## an N dangling bond (backed by two Si) near the interface of SiO2 on Si3N4, 4.9 Å into the amorphous Si3N4 from interface 1, total charge +1, reaction: N-H → bare N + H on a nearby anion
hybrid DFT (HSE06) results
remark: one path at one site in one model; may include a change elsewhere in the stack; not checked against measurements
energy of the transition state relative to the neutral passivated site alone and a hole at the valence edge of amorphous Si3N4: 2.10 eV